| compound | space group | theory | 4s orbital population per Ga atom (occupied states) | band center ε_4s − E_VBM of occupied Ga states [eV] | 4p orbital population per Ga atom (occupied states) | band center ε_4p − E_VBM of occupied Ga states [eV] | 2p orbital population per O atom (occupied states) | band center ε_2p − E_VBM of occupied O states [eV] |
|---|---|---|---|---|---|---|---|---|
| Ga₄CaO₇ | Pmn2₁, #31 | r²SCAN | 0.5 | -5.10 | 0.8 | -2.97 | 5.0 | -1.83 |